Relaxed structures from a DFT study of an O vacancy near the interface of SiO2 on relaxed Si0.25Ge0.75(001)

They can include metastable forms and reference structures, such as a clean host or a free molecule. Learned potentials proposed many of the starting structures, and made any amorphous part.

A periodic cell (Ge140H8O143Si132, charge +1, net moment 1 μB), relaxed in HSE06:
423
Lattice="11.2212 11.2212 0 -11.2212 11.2212 0 0.0683 0.5976 30.4881" pbc="T T T"
O -0.695 5.603 0.13
O -0.587 16.789 0.135
H 2.691 19.719 0.096
O -0.096 11.517 0.348
O -7.664 11.076 0.385
Ge 1.667 7.412 0.502
O -5.849 9.279 0.457
O 5.381 9.274 0.471
O 3.578 11.088 0.463
Ge -4.551 12.383 0.495
Ge 6.657 12.37 0.49
Si 0.822 1.305 0.61
Ge 1.741 18.621 0.578
Si -4.521 6.362 0.72
Si -6.411 16.029 0.708
Si 4.82 16.021 0.702
Si -1.141 10.346 0.815
Si 0.968 12.682 0.777
Si -4.532 17.598 0.756
Si -1.609 4.477 0.861
Si -1.554 15.718 0.883
Si 9.921 10.079 0.993
Si 5.848 8.339 1.739
Si -5.326 8.351 1.709
Si -8.556 11.504 1.717
Ge 2.895 5.77 1.847
Si 2.743 11.576 1.817
Ge -5.581 14.128 1.919
Ge 5.665 14.132 1.929
Ge 2.955 16.976 1.924
Ge -0.216 2.914 1.987
Ge 0.091 8.627 1.967
Ge -2.881 11.391 2.016
Ge 8.265 11.367 2.063
Ge -0.159 14.235 2.088
Ge 0.136 19.745 2.086
Ge -2.909 5.716 2.326
Ge -2.909 16.924 2.33
Ge 1.432 4.309 3.251
Ge -6.896 7.245 3.295
Ge 4.257 7.229 3.282
Ge -4.165 9.797 3.308
Ge -9.639 9.999 3.35
Ge 1.57 10.008 3.317
Ge -7.14 12.794 3.252
Ge 4.151 12.809 3.324
Ge 1.457 15.583 3.343
Ge -1.371 7.25 3.413
Ge 7.002 9.762 3.364
Ge -1.516 12.806 3.498
Ge 9.705 12.763 3.5
Ge -1.402 18.423 3.495
Ge -4.227 15.371 3.583
Ge 7.006 15.387 3.585
Ge -5.675 11.282 4.632
Si 2.797 2.969 4.735
Ge 0.018 5.72 4.722
Si 2.891 8.594 4.748
Ge 0.03 11.347 4.739
Ge 5.559 11.29 4.698
Ge 5.56 5.728 4.775
Si -8.294 8.585 4.761
Si -2.752 8.587 4.827
Ge -11.188 11.334 4.761
Si 2.825 14.201 4.776
Ge 0.036 16.953 4.806
Ge 5.582 16.952 4.804
Si 8.453 8.583 4.865
Si -2.792 2.902 4.973
Si -2.794 14.13 4.983
Ge 1.427 1.576 6.143
Si 4.159 4.338 6.141
Ge 1.455 7.169 6.095
Si -6.989 9.956 6.149
Ge 1.428 12.79 6.142
Ge 1.471 18.418 6.133
Si -1.365 4.344 6.181
Ge -4.153 7.147 6.158
Si 4.21 9.944 6.157
Si -1.368 9.962 6.155
Si 9.85 9.957 6.179
Ge -4.256 12.677 6.159
Ge 6.988 12.679 6.189
Si -1.374 15.562 6.212
Si 4.176 15.57 6.172
Ge -4.183 18.353 6.164
Ge -5.589 8.58 7.543
Ge 0.017 8.562 7.54
Ge 5.617 8.577 7.548
Ge -8.376 11.355 7.547
Ge -5.647 14.163 7.532
Ge 0.02 2.966 7.574
Ge -2.754 5.734 7.576
Ge 2.814 5.743 7.55
Ge -2.772 11.32 7.561
Ge 8.461 11.326 7.587
Ge 2.838 11.353 7.554
Ge 0.023 14.178 7.581
Ge 5.588 14.168 7.552
Ge -2.767 16.957 7.586
Ge 2.825 16.973 7.572
Ge 0.024 19.796 7.567
Ge 1.436 4.343 9.004
Ge -1.393 7.177 9.002
Ge 4.208 7.174 8.971
Ge -4.167 9.934 8.998
Ge 1.444 9.939 8.991
Ge 7.05 9.931 8.999
Ge -7.024 12.79 9.006
Ge -1.399 12.774 8.986
Ge 4.199 12.786 9.009
Ge 9.833 12.783 8.997
Ge -4.184 15.527 8.978
Ge 7.052 15.534 8.985
Ge 1.436 15.563 9.007
Ge -1.399 18.401 9.008
Ge 4.22 18.407 8.978
Ge 1.451 21.177 9.002
Ge -0.003 5.729 10.405
Si -2.79 8.569 10.398
Si 2.849 8.565 10.393
Ge -5.58 11.371 10.396
Ge 0.019 11.355 10.404
Ge 5.642 11.369 10.401
Si -8.381 14.203 10.405
Si -2.761 14.171 10.383
Si 2.843 14.203 10.406
Si 8.466 14.176 10.393
Ge -5.616 16.961 10.372
Ge -0.005 16.95 10.403
Ge 5.614 16.965 10.375
Si -2.792 19.794 10.402
Si 2.853 19.793 10.398
Ge 0.025 22.587 10.416
Si -1.416 9.95 11.735
Si -6.982 9.957 11.745
Si 4.238 9.951 11.742
Si -1.416 21.174 11.739
Si -1.402 4.321 11.777
Ge 1.451 7.141 11.763
Ge -4.196 7.169 11.776
Ge -9.766 12.823 11.803
Ge -4.144 12.809 11.794
Ge 1.454 12.818 11.794
Ge 7.081 12.807 11.798
Si -1.406 15.538 11.767
Si -7.009 15.58 11.765
Si 4.216 15.581 11.764
Ge -4.199 18.388 11.772
Ge 1.448 18.366 11.762
Ge -0.037 8.54 13.086
Ge -8.308 11.379 13.147
Ge 2.918 11.381 13.143
Ge -2.798 16.932 13.144
Ge -0.042 19.761 13.092
Ge 0.016 3.005 13.224
Ge -2.799 5.713 13.153
Ge 2.83 5.707 13.21
Ge -5.638 8.575 13.188
Ge 5.582 8.57 13.188
Ge -2.733 11.358 13.182
Ge 8.489 11.356 13.19
Ge 0.014 14.224 13.214
Ge -5.565 14.274 13.167
Ge 5.659 14.273 13.167
Ge 2.833 16.931 13.205
Ge 1.402 9.959 14.407
Ge 1.397 21.178 14.414
Ge -1.384 7.089 14.547
Ge 4.133 7.195 14.637
Ge -4.133 9.919 14.575
Ge 7.086 9.911 14.579
Ge -6.881 12.823 14.578
Ge -1.381 12.818 14.636
Ge 4.35 12.821 14.584
Ge 9.843 12.816 14.643
Ge -1.389 18.302 14.551
Ge 4.131 18.422 14.633
Ge 1.448 4.339 14.728
Ge 1.449 15.559 14.717
Ge -4.22 15.68 14.69
Ge 6.999 15.675 14.698
Si -2.705 8.532 15.925
Si 2.664 8.613 15.918
Ge 0.105 11.35 15.935
Si -2.719 19.737 15.933
Si 2.659 19.83 15.925
Ge 0.1 22.565 15.946
Ge -5.458 11.37 15.997
Ge 5.777 11.366 16.012
Si -8.327 14.095 16.041
Si 2.894 14.1 16.034
Si -2.786 14.244 15.998
Si 8.438 14.237 16.006
Ge 0.017 5.821 16.128
Ge 5.565 5.932 16.146
Ge 0.024 17.038 16.129
Ge 5.561 17.16 16.143
Ge -7.446 10.383 17.035
Ge 3.778 10.384 17.039
Si -0.902 9.527 17.094
Si -9.167 12.094 17.124
Si 2.057 12.099 17.117
Si -0.91 20.729 17.086
Si 0.829 7.846 17.237
Si -4.008 12.784 17.349
Si 0.83 19.06 17.258
Si -4.152 7.403 17.418
Si 7.067 7.382 17.449
Si 7.238 12.775 17.374
Si -6.953 15.523 17.379
Si 4.253 15.538 17.376
Ge -1.301 4.214 17.496
Ge -1.283 15.421 17.488
H -0.277 3.179 17.984
H -0.258 14.382 17.964
O -2.8 12.153 18.295
O -3.455 6.291 18.365
O -4.704 8.57 18.447
O 8.446 12.167 18.351
O -3.453 17.457 18.351
O 3.306 5.086 18.495
O 6.531 8.506 18.532
H -7.25 10.025 18.505
H 3.972 10.023 18.51
Si -5.676 13.904 18.548
Si 5.546 13.919 18.521
O 3.278 16.295 18.505
O -1.309 9.979 18.628
O -1.343 21.159 18.617
O -9.359 12.062 18.78
O 1.859 12.069 18.772
O 1.032 7.732 18.882
O 1.023 18.96 18.909
O -6.859 12.856 19.006
O 4.348 12.885 18.961
Si -2.321 5.528 19.221
Si -2.3 16.729 19.213
Si -2.187 11.113 19.372
Si 9.034 11.072 19.392
O 0.925 5.267 19.686
Si -8.304 12.84 19.73
Si 2.918 12.851 19.715
O 0.901 16.508 19.729
Si 2.407 4.655 19.771
O -1.257 6.632 19.767
Si 2.378 15.876 19.787
O -1.274 17.868 19.756
O 2.272 3.076 19.863
Si -4.536 9.181 19.938
O 2.248 14.295 19.882
O -4.998 14.443 19.914
O 6.217 14.462 19.887
Si 0.342 6.749 19.964
Si 6.692 9.163 20.005
O -3.478 10.391 20.037
Si 0.318 17.994 20.002
O 7.727 10.391 20.051
O -3.063 4.868 20.508
O -5.978 9.72 20.474
O 5.246 9.704 20.52
O 10.029 11.694 20.521
O -1.222 11.875 20.452
O -3.026 16.056 20.5
O -4.054 8.021 20.977
Si -4.474 15.517 20.977
Si 6.71 15.53 20.967
O 7.223 8.085 21.107
O -5.58 16.692 21.069
O 5.587 16.686 21.063
O 3.047 5.144 21.158
O 3.205 12.243 21.165
O -8.081 12.251 21.2
O 3.008 16.369 21.176
O 3.988 18.77 21.25
O 4.005 7.542 21.289
O 0.68 7.244 21.459
O 0.596 18.521 21.504
Si 4.27 6.009 21.714
Si -6.763 9.021 21.715
Si 4.228 17.244 21.716
Si 4.443 9.022 21.758
Si -0.629 11.53 21.931
Si 10.588 11.653 22.041
O -8.047 9.854 22.198
O 3.149 9.864 22.203
O -1.167 10.034 22.173
O -10.266 11.372 22.247
O 0.979 11.492 22.185
O 6.848 14.738 22.349
Si -8.65 11.345 22.393
Si 2.587 11.381 22.369
O -4.307 14.745 22.37
Si -4.258 8.005 22.584
Si 6.96 8.065 22.706
O -1.045 1.82 22.764
O 9.797 10.504 22.829
O -5.645 8.812 22.895
Si 0.528 6.997 23.04
O 5.539 8.829 22.963
O -1.255 12.552 23.009
O -4.33 6.495 23.14
Si 0.44 18.332 23.102
O -4.292 17.756 23.204
O -0.228 5.601 23.344
O 4.251 5.87 23.325
O -3.03 8.665 23.342
O 4.183 17.144 23.329
O -0.319 16.944 23.415
Si -1.542 9.206 23.49
O 8.111 8.748 23.572
O -0.397 8.116 23.723
O -0.451 19.51 23.747
O 1.953 7.023 23.776
O -8.088 11.872 23.823
O 3.155 11.915 23.79
O 1.881 18.327 23.825
Si -4.602 14.3 23.881
Si 6.665 14.276 23.871
Si -1.662 20.551 23.885
O -5.939 13.408 23.979
O 5.317 13.427 24.086
O 7.883 13.263 24.202
Si 9.491 13.38 24.186
Si -1.803 13.263 24.347
O -3.41 13.337 24.368
O -1.229 14.752 24.364
Si 3.218 6.334 24.48
Si 3.159 17.614 24.493
O -1.363 3.649 24.57
Si -4.034 5.955 24.638
Si -1.065 5.201 24.662
Si -1.088 16.309 24.679
Si -4.081 17.159 24.694
O -2.439 6.018 24.841
O -1.608 10.133 24.776
Si -7.051 12.611 24.826
O 6.684 15.637 24.769
O -4.706 15.663 24.767
Si 4.135 12.645 24.854
O -2.498 17.041 24.945
O 2.812 5.027 25.325
O 10.086 12.44 25.346
O 2.754 16.308 25.341
O -1.749 21.108 25.411
O 3.903 7.408 25.467
O 3.897 18.672 25.468
O -7.9 13.701 25.649
O 3.24 13.741 25.62
O -4.735 6.969 25.689
O 6.483 6.993 25.742
O -1.347 12.495 25.7
O -6.358 11.613 25.918
O -0.187 5.45 25.988
Si -0.998 10.946 25.986
O 4.765 11.633 25.967
O -0.227 16.495 26.025
O 0.612 10.766 26.088
Si 10.289 11.069 26.121
O 0.632 21.845 26.107
Si 3.306 3.911 26.364
Si -6.032 7.613 26.426
Si 3.22 15.16 26.365
Si 5.16 7.626 26.458
O -5.893 9.179 26.826
O 5.201 9.196 26.856
O -6.499 15.493 27.035
O 4.654 15.494 27.023
Si -6.601 10.596 27.162
Si 4.5 10.62 27.212
O -1.635 10.335 27.347
O -8.211 10.402 27.253
O 2.896 10.496 27.369
Si -9.671 10.994 27.378
Si -0.456 5.143 27.539
Si 1.406 11.064 27.471
O 2.291 3.831 27.601
O -9.841 12.593 27.555
O 2.208 15.078 27.599
Si -0.453 16.416 27.609
O 9.87 11.319 27.702
O 1.262 12.645 27.737
O 4.989 6.774 27.826
O 5.008 17.988 27.796
O -0.238 3.555 27.887
O -1.966 5.589 27.928
O -1.94 16.957 27.988
Si 1.191 2.844 28.184
O -0.257 14.889 28.153
Si -5.948 16.445 28.208
Si 5.241 16.431 28.19
O 6.804 16.019 28.292
O -4.376 16.077 28.311
O 0.617 17.439 28.282
O 0.616 6.035 28.363
Si 1.169 14.124 28.354
O -6.145 11.158 28.629
Si -0.906 9.758 28.669
O 0.64 10.269 28.657
O 5.039 11.163 28.662
O 0.835 21.545 28.698
O -0.828 8.155 28.808
Si -3.141 5.447 29.025
Si -3.117 16.733 29.067
Si -0.63 22.092 29.065
Si 0.178 7.082 29.521
O -6.66 16.183 29.634
O 4.539 16.202 29.63
Si 0.216 18.382 29.557
O -3.667 6.834 29.727
H -3.809 13.552 29.738
O 1.407 2.66 29.769
H 7.461 13.501 29.751
O -3.663 18.109 29.771
O -1.719 10.344 29.929
O 1.555 14.03 29.913
O -1.638 21.249 29.995
O -2.554 4.468 30.197
O -2.525 15.741 30.222
Si -6.111 11.315 30.268
Si 5.09 11.307 30.294
H 2.745 9.018 30.444
O 10.948 11.913 30.45

A periodic cell (Ge140H8O143Si132), relaxed in HSE06:
423
Lattice="11.2212 11.2212 0 -11.2212 11.2212 0 0.0683 0.5976 30.4881" pbc="T T T"
O -0.806 17.023 0.008
O -0.638 5.59 0.14
H 2.703 19.691 0.052
O -0.093 0.252 0.337
O 3.584 11.155 0.434
O -0.082 11.571 0.369
Ge 1.693 7.433 0.511
O -5.809 9.299 0.452
O 5.355 9.316 0.491
O -7.617 11.106 0.458
Ge -4.537 12.406 0.487
Ge 6.695 12.393 0.496
Ge 1.691 18.64 0.516
Si 4.798 4.831 0.729
Si 4.822 16.045 0.737
Si -4.555 17.631 0.748
Si 0.957 1.428 0.78
Si -4.517 6.386 0.752
Si 10.117 10.278 0.826
Si -1.125 10.394 0.827
Si 0.976 12.744 0.795
Si -1.579 15.843 0.832
Si -1.568 4.5 0.905
Si -5.317 8.382 1.722
Si 5.867 8.385 1.742
Si -8.456 11.585 1.812
Si 2.766 11.624 1.807
Ge 2.91 5.812 1.888
Ge -5.548 14.16 1.926
Ge 5.695 14.153 1.934
Ge 2.929 17.029 1.888
Ge 0.109 8.661 1.964
Ge -2.87 11.434 2.023
Ge 8.365 11.369 1.992
Ge -0.156 14.347 2.043
Ge 0.138 19.843 2.025
Ge -0.152 3.012 2.082
Ge -2.886 5.755 2.341
Ge -2.91 17 2.331
Ge 1.458 4.388 3.325
Ge -6.913 7.283 3.282
Ge 4.286 7.275 3.295
Ge -4.149 9.836 3.32
Ge 7.064 9.821 3.325
Ge -9.611 10.029 3.342
Ge 1.592 10.049 3.306
Ge -7.056 12.836 3.32
Ge 4.177 12.841 3.326
Ge 1.47 15.638 3.34
Ge -1.349 7.29 3.427
Ge 9.713 12.801 3.488
Ge -1.502 12.887 3.466
Ge -1.359 18.498 3.454
Ge -4.201 15.421 3.577
Ge 7.03 15.414 3.591
Ge 0.048 0.145 4.743
Ge -5.626 11.318 4.677
Ge 5.597 11.315 4.68
Ge 0.042 11.404 4.71
Si 2.833 3.011 4.764
Ge -5.638 5.762 4.782
Ge 0.039 5.784 4.768
Ge 5.577 5.762 4.783
Si -8.287 8.625 4.768
Si -2.735 8.626 4.832
Si 2.909 8.639 4.752
Si 8.478 8.62 4.847
Si 2.836 14.236 4.764
Ge 0.04 17.008 4.791
Si -2.768 2.926 4.978
Si -2.775 14.178 4.983
Ge 1.442 1.599 6.138
Ge -4.148 7.175 6.146
Ge 1.476 7.228 6.12
Si -1.349 10.012 6.146
Si 4.238 9.983 6.149
Ge 1.442 12.825 6.133
Ge 1.483 18.45 6.134
Si -1.352 4.377 6.19
Si 4.185 4.376 6.164
Ge 7.064 7.17 6.154
Si -6.971 9.983 6.158
Si 9.869 9.992 6.17
Ge -4.216 12.717 6.179
Ge 7.003 12.71 6.187
Si -1.353 15.607 6.207
Si 4.187 15.601 6.164
Ge -5.576 8.601 7.545
Ge 0.03 8.614 7.548
Ge 5.633 8.603 7.542
Ge -8.364 11.381 7.548
Ge 2.853 11.383 7.544
Ge -5.624 14.193 7.547
Ge 5.595 14.193 7.546
Ge 0.036 2.99 7.571
Ge -2.752 5.762 7.572
Ge 2.83 5.78 7.562
Ge 8.473 11.349 7.582
Ge -2.745 11.355 7.575
Ge 0.036 14.21 7.574
Ge -2.754 16.989 7.585
Ge 2.833 16.997 7.569
Ge 0.033 19.825 7.566
Ge -1.377 1.585 8.992
Ge 1.449 4.366 9.002
Ge -6.991 7.204 8.976
Ge -1.386 7.208 8.994
Ge 4.226 7.205 8.976
Ge -9.757 9.977 9.002
Ge -4.151 9.956 8.995
Ge 1.462 9.976 8.997
Ge 7.062 9.954 8.997
Ge -7.01 12.811 9.008
Ge -1.375 12.805 8.995
Ge 4.208 12.812 9.007
Ge -4.163 15.556 8.987
Ge 1.448 15.584 9.007
Ge 7.058 15.557 8.982
Ge -1.386 18.425 9.008
Ge 0.002 5.75 10.395
Si -8.359 8.586 10.397
Si -2.782 8.588 10.399
Si 2.859 8.588 10.396
Ge -5.571 11.384 10.396
Ge 0.033 11.381 10.413
Ge 5.646 11.385 10.397
Si -8.373 14.221 10.404
Si -2.746 14.193 10.393
Si 2.847 14.218 10.408
Si 8.473 14.194 10.387
Ge -5.605 16.982 10.376
Ge 0.002 16.966 10.403
Ge 5.617 16.979 10.375
Si -2.786 19.811 10.402
Ge 0.032 22.605 10.412
Si -6.973 9.966 11.746
Si -1.406 9.965 11.735
Si 4.245 9.969 11.749
Si -1.408 21.189 11.733
Si -1.394 4.337 11.769
Ge -4.19 7.182 11.774
Ge 1.456 7.157 11.758
Ge -9.758 12.837 11.801
Ge -4.132 12.818 11.793
Ge 1.464 12.834 11.807
Ge 7.085 12.822 11.79
Si -7.001 15.595 11.762
Si -1.393 15.557 11.779
Si 4.217 15.594 11.764
Ge -4.191 18.405 11.777
Ge 1.457 18.378 11.76
Ge -2.794 5.721 13.146
Ge -0.037 8.547 13.087
Ge -8.306 11.384 13.144
Ge -0.037 19.771 13.085
Ge 0.019 3.016 13.219
Ge 2.832 5.716 13.205
Ge -5.635 8.577 13.191
Ge 5.586 8.582 13.195
Ge -2.729 11.361 13.186
Ge 2.915 11.384 13.154
Ge 8.49 11.365 13.18
Ge 0.02 14.235 13.227
Ge -5.561 14.279 13.158
Ge 5.655 14.278 13.161
Ge -2.791 16.95 13.151
Ge 2.829 16.936 13.209
Ge 1.399 9.954 14.418
Ge 1.4 21.181 14.413
Ge -1.382 7.091 14.548
Ge 4.132 7.198 14.637
Ge -4.125 9.912 14.579
Ge 7.094 9.925 14.58
Ge -6.874 12.823 14.569
Ge -1.377 12.818 14.641
Ge 4.345 12.827 14.583
Ge 9.843 12.819 14.632
Ge -1.382 18.324 14.556
Ge 4.129 18.42 14.636
Ge 1.454 4.344 14.724
Ge 1.45 15.567 14.736
Ge -4.216 15.678 14.681
Ge 7.001 15.676 14.681
Si -2.71 8.515 15.939
Si 2.654 8.598 15.932
Ge 0.094 11.338 15.947
Si -2.706 19.76 15.942
Si 2.652 19.826 15.928
Ge 0.098 22.569 15.941
Ge -5.456 11.364 15.989
Ge 5.767 11.369 16.003
Si -8.323 14.091 16.029
Si 2.893 14.092 16.046
Si -2.792 14.237 15.994
Si 8.425 14.228 15.988
Ge 0.014 5.815 16.129
Ge 5.568 5.922 16.133
Ge 0.01 17.045 16.139
Ge 5.562 17.144 16.133
Ge -7.446 10.38 17.025
Ge 3.775 10.376 17.028
Si -0.909 9.51 17.109
Si -9.166 12.09 17.112
Si 2.05 12.082 17.119
Si -0.908 20.757 17.125
Si 0.821 7.828 17.268
Si -4.007 12.771 17.343
Si 0.818 19.064 17.267
Si -4.166 7.373 17.428
Si 7.057 7.393 17.416
Si 7.218 12.777 17.365
Si -6.949 15.511 17.366
Si 4.272 15.519 17.38
Ge -1.311 4.192 17.471
Ge -1.317 15.428 17.493
H -0.295 3.147 17.953
H -0.297 14.388 17.979
O -2.81 12.135 18.304
O -3.494 6.244 18.375
O 6.475 8.549 18.443
O 8.405 12.159 18.351
O -3.463 17.513 18.372
O 3.293 5.063 18.475
O -4.727 8.529 18.464
H -7.248 10.027 18.497
H 3.967 10.023 18.499
Si -5.679 13.885 18.533
Si 5.537 13.888 18.547
O 3.307 16.302 18.495
O -1.334 9.954 18.64
O -1.309 21.221 18.658
O -9.361 12.041 18.769
O 1.857 12.023 18.777
O 1.003 7.689 18.919
O 4.35 12.824 18.95
O 1.012 18.933 18.916
O -6.859 12.826 18.968
Si -2.349 5.47 19.206
Si -2.343 16.729 19.226
Si -2.219 11.083 19.381
Si 9.004 11.099 19.419
O 0.876 5.187 19.591
Si 2.373 4.619 19.73
Si -8.292 12.803 19.716
Si 2.923 12.809 19.708
O 0.91 16.446 19.65
O -1.293 6.579 19.758
O 2.272 14.265 19.826
Si 2.395 15.845 19.752
O -1.271 17.817 19.788
O 2.296 3.041 19.865
Si 6.637 9.152 19.938
O -5.012 14.405 19.912
Si 0.306 6.659 19.957
Si -4.572 9.151 19.952
O 7.71 10.348 20.042
O -3.518 10.368 20.034
O 6.174 14.378 19.953
Si 0.329 17.92 19.977
O -3.067 4.776 20.488
O -6.017 9.686 20.483
O 5.199 9.703 20.473
O -1.264 11.82 20.483
O -3.096 16.068 20.506
O 9.925 11.834 20.555
O -4.085 8.011 21.009
O 7.101 7.984 20.975
Si -4.537 15.499 20.977
Si 6.715 15.461 20.998
O -5.679 16.64 21.04
O 2.947 5.163 21.123
O 5.616 16.644 21.072
O -8.042 12.201 21.175
O 3.189 12.239 21.179
O 3.017 16.318 21.153
O 3.966 18.719 21.226
O 3.959 7.533 21.264
O 0.64 7.037 21.484
O 0.674 18.348 21.489
Si 4.187 5.994 21.69
Si -6.821 8.979 21.708
Si 4.412 9.014 21.72
Si 4.239 17.197 21.691
Si -0.655 11.461 21.951
Si 10.551 11.458 22.015
O -8.117 9.813 22.169
O -1.101 9.93 22.179
O 3.127 9.855 22.191
O -10.276 11.476 22.205
O 0.954 11.493 22.183
O -1.128 21.152 22.223
Si -8.669 11.332 22.37
Si 2.56 11.369 22.373
O -4.38 14.735 22.377
O 6.888 14.699 22.399
Si -4.3 8.02 22.617
Si 6.905 7.98 22.584
O -5.726 8.762 22.907
O 5.532 8.809 22.899
O -1.328 12.444 23.036
Si 0.429 6.783 23.06
O -4.389 17.696 23.148
Si 0.502 18.076 23.067
O -4.262 6.513 23.179
O 9.907 12.399 23.157
O 4.148 5.839 23.295
O 8.145 8.633 23.322
O 4.236 17.083 23.299
O -0.228 5.342 23.394
O -3.134 8.809 23.358
O -0.216 16.66 23.366
Si -1.571 9.111 23.474
Si -1.563 20.303 23.509
O -0.63 7.837 23.64
O -0.483 19.152 23.726
O 1.829 6.941 23.84
O -8.109 11.831 23.804
O 3.096 11.882 23.812
O 1.92 18.177 23.816
Si -4.672 14.278 23.888
Si 6.573 14.271 23.918
O -6.03 13.427 24.011
O 5.209 13.426 24.041
O -3.506 13.264 24.336
Si -1.903 13.162 24.36
O 7.736 13.279 24.422
O -1.32 14.643 24.432
Si 3.149 6.287 24.486
Si 9.332 13.086 24.505
Si 3.226 17.52 24.483
O -1.231 3.315 24.622
Si -1.107 16.206 24.638
Si -4.101 17.137 24.643
Si -1.064 4.9 24.709
Si -4.049 5.902 24.665
O -1.452 9.976 24.791
Si -7.117 12.578 24.847
O -4.721 15.641 24.781
O 6.487 15.655 24.773
O -2.499 17.014 24.789
O -1.608 21.156 24.839
O -2.466 5.686 24.854
Si 4.099 12.597 24.868
O 2.851 16.21 25.328
O 2.807 4.982 25.355
O 3.877 7.387 25.416
O 3.944 18.601 25.439
O -4.678 6.979 25.712
O 6.476 6.986 25.691
O -1.483 12.377 25.708
O -8.001 13.633 25.681
O 3.228 13.649 25.722
O -6.408 11.576 25.921
O 4.786 11.572 25.933
O 9.67 12.241 25.851
O -0.22 5.235 26.037
Si -0.991 10.873 26.002
O -0.286 16.459 25.998
Si 10.183 10.721 26.085
O 0.623 10.822 26.124
O 0.585 21.921 26.114
Si 3.226 3.842 26.405
Si -6.017 7.588 26.433
Si 5.133 7.591 26.416
Si 3.246 15.097 26.413
O -5.984 9.155 26.855
O 5.149 9.152 26.86
O -6.575 15.385 27.098
O 4.669 15.401 27.106
Si -6.687 10.587 27.189
Si 4.504 10.606 27.218
O -8.296 10.465 27.301
O -1.629 10.261 27.355
O 2.897 10.57 27.402
O -1.548 21.167 27.417
Si -9.797 10.99 27.472
Si 1.4 11.121 27.513
O 2.176 3.791 27.602
Si -0.469 5.103 27.617
O 2.179 15.121 27.6
Si -0.521 16.464 27.585
O 4.948 6.706 27.758
O -9.961 12.561 27.769
O 1.209 12.696 27.787
O 5.016 17.934 27.78
O -2.034 16.957 27.926
O -1.967 5.617 27.975
O -0.289 3.562 28.128
O -0.272 14.972 28.201
Si -6.006 16.395 28.214
Si 5.257 16.394 28.228
O 0.491 17.574 28.204
O 0.614 6.081 28.328
O -4.432 16.038 28.328
O 6.822 16.003 28.343
Si 1.147 2.827 28.357
Si 1.144 14.186 28.383
O -6.181 11.156 28.64
Si -0.897 9.765 28.705
O 0.643 10.295 28.682
O 5.07 11.155 28.654
O 0.731 21.368 28.668
Si -0.758 20.682 28.769
O -0.823 8.172 28.885
Si -3.176 16.738 29.049
Si -3.133 5.456 29.077
Si 0.208 7.087 29.533
Si 0.112 18.55 29.46
H -3.782 13.578 29.739
H 7.438 13.553 29.737
O -6.702 16.214 29.66
O 4.546 16.213 29.666
O -3.725 18.121 29.738
O -3.677 6.847 29.753
O 1.536 2.777 29.916
O -1.712 10.403 29.938
O 1.563 14.095 29.932
O 9.606 10.138 29.974
O -2.544 15.78 30.211
O -2.538 4.496 30.258
Si -6.105 11.333 30.276
Si 5.106 11.348 30.289
H 2.768 9.041 30.453
